{"compound": "initially unpassivated ruthenium (10-10) surface with chlorine adsorbed to an areal density of 4.4 atoms/nm²", "system": "0.92 nm² cell", "method": "r2SCAN+rVV10", "remark": "from a provisional projection; its electronic state is in doubt; r2SCAN+rVV10's magnetism here may be an artefact", "mean Cl-Ru ICOHP (added Cl bonded to 2 Ru) [eV]": -2.53, "mean Cl-Ru bond order ICOBI (added Cl bonded to 2 Ru)": 0.37}